Calculated properties

| Formula | Space group | Case | Functional | Computed E_g [eV] | observed |
|---|---|---|---|---|---|
| O4 Ti1 W1 | I4̄m2, tetragonal | -0.75% biaxial strain in the (001) plane | r2SCAN+rVV10 | 0.00 | - |
| Br6 Mg2 Sn1 | - | free-standing 2D crystal, -3% biaxial strain in its plane | HSE06@PBE | 3.50 | - |
| BiTaO4 | P-4m2 | - | RPBE | 1.20 | BiTaO4 (phase not stated): band gap 2.7 eV |
| Bi2 In3 K3 | P6̄m2, hexagonal | - | HSE06+D4 | 0.00 | - |
| Hf1 Nb1 Te6 Zr1 | P3m1, trigonal | - | DFT (LDA) | 0.00 | - |
| HfSnO4 | Cmmm | - | PW91 | 2.21 | - |
| ordered W₀.₅Mo₀.₅ | Ama2, orthorhombic | -0.8% biaxial strain in the (010) plane | DFT (PBEsol) | 0.00 | - |
| Al1 Cu1 O6 Ti2 | R3, rhombohedral | - | GW (G₀W₀@PBEsol) | 1.96 | - |